We ran r2SCAN molecular dynamics on one impact of a neutral 50 eV Ar atom on single-silanol α-cristobalite SiO₂(101) (4.9 nm⁻²) dosed with 2.5 nm⁻² HCl (incident along the normal, on a line that passes 1.64 Å from O 0.3 Å below the top and 1.97 Å from H at the top, slab at 0 K) (remark: one trajectory, not a mean) and found that its kinetic energy of the remaining atoms at the end of the simulation (467 fs) is 6.88 eV, its increase in potential energy at the end of the 467 fs run is 16.07 eV and its final energy loss to the surrounding solid through damping after 467 fs is 27.57 eV.